Simulation summary

With HSE06 on r2SCAN geometries, we obtain for an O atom (bonded to 1 In, 1 Ga and 2 Zn; 3.35 Å from the defect) at an O vacancy (charge +2; the missing O was bonded to 1 In and 2 Ga; nearest metals In at 2.1 Å, Ga at 2.6 Å, Ga at 2.7 Å, Ga at 2.8 Å and Zn at 3.0 Å) in non-crystalline InGaZnO4 (remark: such values missed their lab check; a learned potential made the glass; includes a lasting rearrangement of the glass) a nuclear quadrupole coupling constant C_Q of ¹⁷O of -3.13 MHz.